Calculated properties

Task: estimate the DFT (PBEsol) result for orthorhombic GaCo6Cu5 (Cmmm).
Answer: bulk modulus 192 GPa